Computed values

hybrid DFT (HSE06) gives a neutral Al interstitial in Ga5AlSb6 [Pm] (24-atom cell, from the pure elements) (remark: doubtful: it includes the strain energy of another functional's geometry) a formation energy of 2.2 eV.
DFT-PBEsol gives the (10-10) surface of Ca3STe2 [P63/mmc] (7.3 Å film) (remark: doubtful: the cells may differ in a second way, such as a distortion that only some of them made, so their differences needn't come from the stated change) a surface energy of 0.8 J/m2.
r2SCAN+D4 gives B4P2AsSb [R3m] a hole mass (harmonic mean over directions) of 0.286 m_e.
DFT-PBEsol gives Hf6ReW2Pt3 [Cmmm] a formation energy of -0.6 eV/atom.
r2SCAN+SOC gives the (001) surface of Hf5TaRu6 [Immm] (20.3 Å film) (remark: doubtful: it includes the strain energy of another functional's geometry) a surface energy of 2.3 J/m2.
HISS gives the (110) surface of monoclinic Pb2Ti3O8 [C2/m] (d_slab = 10.6 Å) a calculated band gap of 4.4 eV.
DFT-PBEsol gives the (001) surface of tetragonal SrIr4Ga2Ge4 [I-42m] (d_slab = 8.9 Å) a surface energy of 1.8 J/m2.
DFT (LDA) gives a Fe_Cd center in wurtzite CdS [P63mc] (1 out of 18) (remark: doubtful: the moment doesn't fit the electron count, so bands are partly filled on this k-mesh) a net spin moment of the cell of 4.198 μB and a largest spin moment on one atom of 3.360 μB.
hybrid DFT (HSE06) gives Mg2Ge2SbAs3 [C2] a formation energy of -0.3 eV/atom.
LAK predicts that a N_i^0 center in orthorhombic Ca3InN3 [Cmcm] (cell size N_atoms = 28) (remark: doubtful: the result may have an error that comes from the set-up or the analysis) has a largest spin moment on one atom of 0.107 μB.
hybrid DFT (HSE06) gives a 2D slab of rhombohedral Mn2SSe2 [R-3m] (layer count 2) a net magnetic moment of 1.6 μB/atom.
BEEF-vdW gives the (311) surface of Pt (d_slab = 4.7 Å) a density of states within about 0.2 eV of the Fermi level of 1.595 states/eV per atom.
DFT-PBEsol gives Ni2ZnSn2Pb2 [Cm] a density of states within about 0.4 eV of the Fermi level of 0.431 states/eV per atom and an energy of mixing from Ni2ZnSn4 and Ni2ZnPb4 in the R-3m structure of 18.89 meV/atom.
SevenNet-0 (machine-learned potential) gives triclinic In3Ga3PAs5 [P1] a volume of 26 Å³/atom.
HISS gives the (110) surface of tetragonal Mg3HfNi4 [P4/mmm] (d_slab = 8.7 Å) a work function of 3.9 eV.
r2SCAN+rVV10 gives a 2D slab of CdBr2 an electron affinity of 3.6 eV.
rVV10 gives monoclinic TaTe3 [P21/m] a shear modulus (Hill average) of 20.08 GPa, a Young's modulus (Hill average) of 51.49 GPa and a Poisson's ratio (Hill average) of 0.282.
hybrid DFT (HSE06) gives KSeO4 [P-1] a mean electron effective mass of 1.09 m_e.
DFT-PBEsol gives a neutral Mg vacancy (next to 3 In, 7 Mg and 3 Zn) in Mg3ZnIn [C2/m] (30-atom cell, from the pure elements) a formation energy of 0.8 eV.
PET-OMat-S (machine-learned potential) predicts that MnRh6Cd3In2 [Cmmm] has a formation energy of -0.2 eV/atom.
HISS predicts that a P_N center (next to 2 Nb and 4 Ti) in tetragonal Ti3Nb2C2N3 [I4/mmm] (1 out of 15) has a density of states within about 0.4 eV of the Fermi level of 0.272 states/eV per atom.
DFT (r2SCAN) gives Co substituting for Rh in Ti3IrRhIn3 [P3] (1 in 6) a density of states within about 0.4 eV of the Fermi level of 0.530 states/eV per atom.
DFT-PBEsol gives Ta substituting for Cr in KLiCrO4 [I-4] (1 in 4) (remark: doubtful: the cell's symmetry or starting geometry may have kept it from a lower structure) a largest spin moment on one atom of 0.208 μB.
DFT (LDA) gives Be2Zn3Se5 [R3m] (remark: doubtful: it includes the strain energy of another functional's geometry) a formation energy of -0.7 eV/atom.